Simulation summary

At the r2SCAN level, ordered Mg$_{0.25}$Cd$_{0.25}$Zn$_{0.5}$S (Amm2, #38) shows a hole effective mass (harmonic mean over directions) of 0.580 m_0. According to rVV10, ordered ZrS$_{1.5}$Se$_{0.5}$ (Pm, #6) has a conduction-band effective mass of 0.60 m_0. According to r²SCAN+D3(BJ), Hf2TeSe (Imma) has a heat of formation of -1.00 eV atom⁻¹. At the vdW-DF level, BaCuZn$_{3}$ (I4mm, #107) (at the lattice parameters of BaPtZn$_{3}$) shows a calculated electronic band gap of 0.00 eV. According to r2SCAN, Nb2MoAu2 (I4/mmm) has an electrical resistivity at 300 K of 34.7 micro-ohm cm. At the HSE06 level, KClF (I4/mmm, #139) shows a calculated electronic band gap of 4.32 eV. At the r2SCAN level, Ca$_{2}$Sn$_{3}$ (Immm, #71) shows a calculated electronic band gap of 0.00 eV. At the PBEsol level, SbSO$_{3}$F (P2$_{1}$/m, #11) (remark: doubtful) shows an average volume per atom of 17.0 Å3/atom. According to PBEsol, ordered Ta$_{0.5}$Nb$_{2.5}$Co (I4/mmm, #139) has a lowest zone-centre optic mode frequency (negative when imaginary) of 43.28 cm⁻¹. According to r2SCAN, Pt$_{3}$Au$_{5}$ (R$\bar{3}$m, #166) (remark: doubtful: two programs disagree under PBEsol) has an average volume per atom of 16.6 Å3/atom. At the SevenNet-l3i5 (machine-learned potential) level, NaLuAs2O7 (C2) (remark: without LO-TO splitting) shows a highest Γ-point phonon frequency of 873 cm⁻¹. At the optB86b-vdW level, NbPt$_{4}$ (I4/m, #87) shows a density of states within about 0.2 eV of the Fermi energy of 1.029 states/eV per atom.